DFT results

According to r2SCAN, tetragonal RuTi$_{2}$B$_{2}$ (P4/mbm) has a field gradient Vzz (Ti) of -1.72 ×10²¹ V/m², a field gradient's asymmetry (Ti) of 0.33, a quadrupole coupling size (Ti) of 10.3 MHz, a highest NQR line (Ti) of 2.18 MHz, a field gradient Vzz (Ru) of 11.3 ×10²¹ V/m² and a field gradient's asymmetry (Ru) of 0.00.